Calculations on a 2D sheet of ordered In$_{0.5}$Ga$_{0.5}$S$_{0.5}$Se$_{0.5}$ (under an in-plane biaxial strain of +1.5%) with WC yield an ionization potential of 5.40 eV.